First-principles data

We ran r²SCAN+rVV10 on the (131) face of Cs6SBr (C2/m, no. 12) and found that its E_surf is 0.1 J/m2.
We ran DFT (r2SCAN) on the (0001) face of Lu5Ir3 (P63/mcm, no. 193) (same orientation, cut at a different position) and found that its E_surf is 1.1 J/m2.
We ran DFT (r2SCAN) on the (11-22) surface of BaNi3Ge2 (P63/mmc) (no spin) and found that its E_surf is 1.1 J/m2.
When the (110) face of TaNiGa (F-43m, no. 216) (spin-paired calculation) is calculated with DFT (r2SCAN), the E_surf is 2.8 J/m2.